Calculated properties

- Ca3W2N6 (I4/mmm): MVS theoretical energy band gap 0.00 eV